First-principles data

At the r²SCAN level, Sc4RhCu3 [Pmmm, No. 47] shows a colour parameter L* of 70, a colour parameter a* of 6, a CIELAB b* of 11 and a chroma C* of 12.